We ran LAK on r²SCAN geometries on an In atom (bonded to 4 O and 1 H; to 5 O without the defect; 2.12 Å from the defect) at interstitial H (charge -1; as H on metal; nearest metals Zn at 1.6 Å, In at 2.1 Å, Zn at 2.1 Å, Ga at 3.0 Å and In at 3.2 Å) in low-density non-crystalline InGaZnO$_{4}$ (mass density 4.75 g/cm³) (remark: such values missed their lab check, which had only other elements; a learned potential made the glass; usually not the lowest form at this charge) and found that its ¹¹⁵In quadrupole coupling C_Q (eQV_zz/h) is -160 MHz.

We ran r²SCAN-D4//ωB97X-D3(BJ) on the gas-phase ion-pair formation e⁻ + AsH2(OMe) → AsH2⁻ + OCH3⁺ (rearranged) + e⁻ (remark: not checked against measurements) and found that its reaction threshold energy from thermochemistry at 0 K is 8.87 eV.

We ran DD-PBE0 on one F atom replacing one O atom in amorphous In-Ga-Zn oxide (In:Ga:Zn atomic ratio 10:1:1) (E$_{F}$ = E$_{C}$, with ½F$_{2}$ and ½O$_{2}$ as reference states) (remark: a learned potential made the glass; not checked against measurements; some sites trap no further electrons) and found that its σ(E$_{f}$) over sites, q = +1 is 0.26 eV.

When ZrO$_{2}$:Gd,F (antipolar Pbca, Gd = 6.25% of cations, F = 3.12% of anions) (0 GPa, Zr$_{30}$Gd$_{2}$O$_{62}$F$_{2}$ quasirandom supercell, single configuration) is calculated with HSE06 on r²SCAN+rVV10 geometries (remark: not checked against measurements; 4f levels left out), the calculated energy gap (counting any defect levels) is 5.5 eV.

When zinc blende GaN with Sc on 37.5% of the cation sites (stress-free, one quasi-random Ga30Sc18N48 cell) is calculated with r²SCAN+rVV10 (remark: not checked against measurements), the E − E$_{wz}$ is 65.9 meV per formula unit.

When a freestanding (001)-oriented ZrO$_{2}$ thin film 6 cation layers thick, cut from the ferroelectric orthorhombic Pca2_1 phase (P ∥ c, F⁻(ads) on the P+ face and H⁺(ads) on the P− face, 1 of each per 27 Å² cell) is calculated with HSE06 on r²SCAN+rVV10 geometries (remark: this method missed its lab check; sensitive to the arrangement of H; the k-mesh can miss a band edge), the ionization energy from the bulk VBM at the positive polar surface is 7.32 eV and the ionization energy from the bulk VBM at the negative polar surface is 7.51 eV.

We ran LAK on Heusler Ni$_{2}$ZnGe (remark: not checked against measurements) and found that its ρ₀ × λ, isotropic constant electron mean free path is 7.19 ×10⁻¹⁶ Ω m².

When an O atom (neighbours Ga at 1.86 Å (which has 4 O), Ga at 1.92 Å (4 O), Ga at 1.95 Å (5 O)) in amorphous ternary oxide containing indium and gallium in a mole ratio of 2 to 1 (quenched sample no. 1, free of defects) is calculated with DFT (r2SCAN) (remark: not checked against measurements; a learned potential made the glass), the initial-state O 1s core-level shift (CLS) from the mean O binding energy in the defect-free film is 0.66 eV.

When an O atom (bonded to 3 Ga; 3.01 Å from the defect) at an O vacancy holding two H (charge +2; as one H on metal and a hydroxyl; the missing O was bonded to 2 Ga and 2 Zn; nearest metals Ga at 1.8 Å, Zn at 2.2 Å, Ga at 2.3 Å, Zn at 2.5 Å and Ga at 3.2 Å) in amorphous Ga-Zn oxide (Ga:Zn = 5:1) is calculated with HSE06 on r²SCAN geometries (remark: such values missed their lab check; a learned potential made the glass), the C_Q (e²qQ/h) of ¹⁷O is 6.04 MHz.

We ran r²SCAN+rVV10 on Ge2H6 adsorbed on α-cristobalite SiO2(101) with 4.9 single silanols per nm² (coverage 0.61 per nm², intact) and found that its Bader net charge on the adsorbed molecule or its fragments is 0.02 e and its E$_{vac}$(after adsorption) − E$_{vac}$(before adsorption) is -0.01 eV.

When O$_\text{i}$ diffusion in intermetallic Ru$_{2}$Al$_{3}$ (I4/mmm) (along the fastest axis, parallel to the (001) plane, H$_{2}$O and H$_{2}$ partial pressures of 1 bar each, dilute-solution approximation, compound formation neglected) is calculated with RPBE + harmonic transition-state theory on rescaled r²SCAN geometries and vibrations (remark: not checked against measurements), the log10 P (permeability in atoms/m/s, T = 100 °C) is -4.5, the log10 P (permeability in atoms/m/s, T = 400 °C) is 6.6 and the log10 P (permeability in atoms/m/s, T = 800 °C) is 11.9.

We ran DFT (r2SCAN) on an O atom (bonded to 1 In and 3 Zn; 3.96 Å from the defect) at interstitial H (charge -1; as a hydroxyl; nearest metals Ga at 2.5 Å, In at 2.7 Å, Ga at 2.8 Å, In at 3.0 Å and Zn at 3.1 Å) in amorphous In-Ga-Zn-O (In:Ga:Zn = 1:1:2) (remark: such values missed their lab check; a learned potential made the glass; the structure isn't a minimum in HSE06; metals trap two of the electrons, and in HSE06 such forms are almost never as stable as charge +1; includes a lasting rearrangement of the glass) and found that its C_Q (e²qQ/h) of ¹⁷O is 0.81 MHz and its quadrupolar asymmetry parameter η$_{Q}$ is 0.16.

When Ag substituting for Al at the Σ5 (310)[001] symmetric tilt grain boundary in CsCl-type NiAl (most stable site, one solute atom per 0.78 nm²) is calculated with DFT (r2SCAN), the d$_{min}$(Ag-Al) at the Ag solute is 2.45 Å, the d$_{min}$(Ag-Ni) at the Ag solute is 2.60 Å, the net Bader charge of the Ag solute is -0.78 e and the site volume of the Ag solute from Voronoi tessellation is 14.0 Å³.

We ran rev-vdW-DF2 on SiCl4 adsorbed on Ru(0001), with a quarter layer of O in hcp hollows (2×2) (coverage 0.99 per nm², reacted: split into SiCl2 (on O and Ru) and 2 × Cl (on Ru), 2 Si-Cl bonds opened) (remark: not checked against measurements; other products may be lower) and found that its E$_{ads}$ for reactive adsorption from the gas phase (negative if exothermic) is -2.67 eV.

We ran ωB97M-V/SMD//B3LYP-D4 on the aqueous reaction SiF2(OSiH3)2 + H2O2 → SiF2(OOH)(OSiH3) + SiH3(OH) (undissociated molecules at 1 mol/L in pure water, no explicit solvent) (remark: checked against only a few measurements) and found that its Δ$_{r}$G(25 °C) is 41.7 kJ mol⁻¹ and its reaction electronic energy is 39.7 kJ mol⁻¹.

When the product complex of the gas-phase ligand exchange MoOF4 + SiH(CH3)3 → MoH(O)F3 + SiF(CH3)3 (singlet) is calculated with ωB97X-D3(BJ), the Si–F separation for the bond created by the reaction is 1.66 Å and the silicon-fluorine bond order from Mayer analysis for the bond that the reaction forms is 0.85.

We ran DFT (r2SCAN) on an isolated [111] wire in vacuum, 0.94 nm in diameter, of molybdenum (Mo) (Im$\bar{3}$m) (12 atoms per period) and found that its broken-bond fraction of the ideal bulk-truncated structure (bulk bonds ≤ 3.28 Å) is 29 % and its fraction of undercoordinated atoms in the ideal bulk-cut structure is 75 %.

When a Si dangling bond (backed by three C) with N in place of the Si near the interface of Al2O3 on 4H-SiC(0001) (0.9 Å into the 4H-SiC from interface 1, the Si face, (0001), of 4H-SiC against Al2O3) is calculated with hybrid DFT (HSE06) (remark: one site in one model), the net spin magnetic moment in charge state +2 is 0.00 μ_B, the closest-neighbor bond length of the N atom, to C, charge state +2 is 1.429 Å and the Q(N) from IAO analysis, charge state +2 is 0.11 e.

When CsCl-type RuSi(110) with 15.6 O atoms/nm², randomly deposited and annealed (averaged over 2 configurations, surface cell area 96 Å²) is calculated with LAK + Boltzmann transport (remark: the same calculation in r2SCAN missed its lab check on pure metals; a wider cell would probably scatter more), the non-specularity 1 − p of electron scattering (0 if specular) is 0.647, the excess resistivity × film thickness per surface, thick-film limit, mean over current directions is 20.90 μΩ cm nm, the dρ/d(1/t) per surface in the thick-film limit, J ∥ [001] is 18.72 μΩ cm nm and the dρ/d(1/t) per surface in the thick-film limit, J ∥ [1$\bar{1}$0] is 23.12 μΩ cm nm.

When an N atom (in C4H13HfN2; bonded to 2 C and Hf, and to Hf of the surface) of the adsorbed product of the step O-Hf(NMe2)3* → O-HfH(NMe2)2* + MeN=CH2 (earlier: Hf(NMe2)4 binds at O-H and loses NMe2 as HNMe2) on monoclinic HfO$_{2}$($\bar{1}$11) hydroxylated to 2.3 bridged and 2.3 terminal OH groups/nm² (at a coverage of 0.76/nm²) is calculated with r²SCAN+rVV10 (remark: the product may have lower forms), the N-C bond length (min) is 1.47 Å, the longest N–C bond length is 1.48 Å, the length of the N–Hf bond is 2.16 Å, the interatomic distance of the N-Hf bond (adsorbate to substrate) is 2.39 Å and the z − z(top heavy atom of the adsorbate-free surface) is 0.6 Å.

We ran DFT-LDA on polar orthorhombic HfO$_{2}$ (space group 29) with cation-site Fe at 12.5% and compensating O vacancies on 3.12% of the O sublattice (zero stress, single Hf$_{28}$Fe$_{4}$O$_{62}$ SQS, homogeneous polarization switching via Pbcm, O ions crossing the cation planes) (remark: not checked against measurements; includes an atom's hop to another site) and found that its ΔE$_{sw}$ (switching barrier) is 130.7 meV per formula unit and its energy of the switched state relative to the initial state, with the dopant sites unchanged is 19.6 meV per formula unit.

When LiAg$_{2}$Ge (lithium silver germanide) (Fm$\bar{3}$m) is calculated with DFT (PBEsol) (remark: not checked against measurements), the λ$_{e}$-ph is 0.440, the electron–phonon transport coupling parameter is 0.439 and the Allen-Dynes logarithmic average phonon frequency is 9.10 meV.

When an O atom (neighbours Ga at 1.87 Å (which has 4 O), Zn at 1.97 Å (4 O), In at 2.13 Å (5 O)) in amorphous In-Ga-Zn-O (In:Ga:Zn = 3:1:2) (quenched sample no. 5, free of defects) is calculated with LAK ΔSCF on r²SCAN geometries (remark: not checked against measurements; a learned potential made the glass), the ΔE$_{B}$(O 1s) with respect to the pristine-film O average is -0.15 eV.

We ran RPBE//rev-vdW-DF2 on the reaction RhO(EtCp)* → RhO* + (EtCp)* on Rh(211) (remark: this method puts whole depositions too far uphill; a bond is so stretched that an adsorbate may be little more than its pieces) and found that its Δ$_{r}$E for separately adsorbed species is -0.16 eV.

When HfO$_{2}$ in the polar orthorhombic Pca2_1 structure with Al replacing 12.5% and Ti replacing 6.25% of the cations, charge-balanced by vacancies on 3.12% of the O sites (zero external stress, one Hf$_{26}$Al$_{4}$Ti$_{2}$O$_{62}$ SQS supercell, one domain, index 1 for the long axis and 3 for the polar axis, pointing along P relative to fluorite) is calculated with r²SCAN+rVV10 (remark: not checked against measurements; the polar phase is strongly distorted), the piezoelectric tensor component e$_{33}$ is -2.28 C/m2, the piezoelectric tensor component e$_{31}$ is -2.15 C/m2, the piezoelectric tensor component e$_{32}$ is -1.83 C/m2, the piezoelectric tensor component e$_{15}$ is -0.28 C/m2 and the piezoelectric tensor component e$_{24}$ is 0.67 C/m2.

When C2H4 adsorbed on a free monolayer of MoS2 (coverage 0.72 per nm², intact) is calculated with r²SCAN+rVV10, the surface preparation energy (distortion to the adsorption geometry) is 0.00 eV, the adsorbate deformation energy is 0.00 eV, the adsorbate-surface interaction energy E$_{int}$ at the adsorbed geometry is -0.19 eV, the nonlocal vdW term of the adsorption energy is -0.14 eV, the ΔE$_{ZPE}$ on adsorption is 0.02 eV and the highest harmonic ν̃ of the adsorbate is 3218 1/cm.

When Ga on N's site in wurtzite GaN (P63mc) (net spin 0 μB at charge +4 and 1 μB at charge +3) is calculated with HSE06 + one-dimensional multiphonon theory (remark: one charge is never the lowest (negative U); other routes probably dominate; the repulsion is overstated; depends on where the coupling is taken; such values missed their lab check badly, and real capture can be far faster), the σ$_{p}$ (direct multiphonon, 300 K, q = +3) is 1.3e-22 cm², the σ$_{p}$ (direct multiphonon, 150 K, q = +3) is 1.6e-24 cm², the σ$_{p}$ (direct multiphonon, 450 K, q = +3) is 1.1e-21 cm², the direct multiphonon hole capture coefficient at 300 K for the defect in charge state +3 is 1.3e-15 cm³/s and the activation energy of the hole capture cross section near 300 K for charge state +3 is 0.15 eV.

When h-BN-like AlN with 27.1% Sc substitution on the cation sublattice, layers constrained to be planar (film constrained in plane to the (0001) net of the wurtzite phase, equibiaxial strain 0%, alloy modeled by one Al$_{35}$Sc$_{13}$N$_{48}$ SQS) is calculated with r²SCAN+rVV10 (remark: not checked against measurements), the relative energy with respect to the wurtzite film is 273.6 meV per formula unit.

When the reaction Al(CH3CH(CH3)O)(N(CH3)2)* → Al(CH3CH(CH3)O)* + N(CH3)2* on Al-terminated γ-TiAl(110) is calculated with optB88-vdW//rev-vdW-DF2 (remark: this method puts whole depositions too far uphill), the Δ$_{r}$E for separately adsorbed species is 0.60 eV.

When the reaction hexyne → C6H10* (in which the surface's Si-Si bond parts; hexyne = 3-hexyne) on silicon (100) surface, 2×1 dimer reconstruction, with one hydrogen atom on each dimer atom (slab cell with a surface area of 1.18 nm²) is calculated with r²SCAN+rVV10 (remark: not checked against measurements), the energy of the adsorbed products relative to the separated reactants is -1.90 eV.

When the reaction Co(acac)3* → Co(CH3C(O)CHC(CH2)O)(acac)2* + H* on Si-terminated CoSi2(111) (acac: acetylacetonate) is calculated with optB88-vdW//rev-vdW-DF2 (remark: this method puts whole depositions too far uphill), the Δ$_{r}$E for separately adsorbed species is -0.91 eV.

When an isolated pair of neutral B and V atoms (lowest electronic state found, the interaction energy over the bare nuclei's repulsion) is calculated with scalar-relativistic r²SCAN (remark: not checked against measurements), the screening function of the repulsive pair potential at 0.35 Å is 0.155, the screening function of the repulsive pair potential at 0.4 Å is 0.127, the screening function of the repulsive pair potential at 0.45 Å is 0.106 and the screening function of the repulsive pair potential at 0.5 Å is 0.0888.